First-principles data

We ran r2SCAN+rVV10 on CuBe2GaSe4 [#121] and found that its shear modulus is 42 GPa and its Young's modulus is 107 GPa.

When Nb4N5 [I4/m] is calculated with r2SCAN meta-GGA, the shear modulus is 171 GPa and the Young's modulus is 429 GPa.

We ran r2SCAN meta-GGA on MgRu2O6 [#136] and found that its shear modulus is 86 GPa and its Young's modulus is 226 GPa.

When CuMg7In8F40 [P-1] is calculated with r2SCAN meta-GGA, the shear modulus is 40 GPa and the Young's modulus is 103 GPa.

We ran r2SCAN meta-GGA on Ba5CaIr4O18 [P1] and found that its shear modulus is 25 GPa and its Young's modulus is 65 GPa.

When 1T-PtTe2 is calculated with r2SCAN+D4, the shear modulus is 33 GPa and the Young's modulus is 83 GPa.

When Li2SnI6 [P-31c] is calculated with r2SCAN+rVV10, the shear modulus is 9 GPa and the Young's modulus is 24 GPa.

We ran r2SCAN meta-GGA on Sm3Fe2Ge7 [Cmmm] and found that its shear modulus is 47 GPa and its Young's modulus is 119 GPa.